Computed values

We ran HISS on interstitial O near the interface of orthorhombic Hf0.5Zr0.5O2(100) on amorphous Al2O3 (0.6 Å into the orthorhombic Hf0.5Zr0.5O2 from interface 1, bonded to 1 Hf + 1 O + 1 Zr at charge 0, bonded to 2 Al + 1 Hf + 1 Zr at charge -2) (remark: one site in one model; the defect moves or rebonds away from this site; its depth differs with its charge; the same calculation in HSE06 missed its lab check) and found that its transition level above valence band of orthorhombic Hf0.5Zr0.5O2 (0/-2) is 3.15 eV.
We ran hybrid DFT (HSE06) on an O vacancy with added S near the interface of orthorhombic Hf0.5Zr0.5O2(100) on amorphous SiO2 (0.3 Å from interface 1, on the orthorhombic Hf0.5Zr0.5O2 side) (remark: one site in one model; the passivant doesn't stay bonded at the defect; the defect moves or rebonds away from this site; includes a wider rearrangement of the stack; its depth differs with its charge; this method missed its lab check) and found that its transition level above valence band of orthorhombic Hf0.5Zr0.5O2 (+5/+4) is 1.74 eV.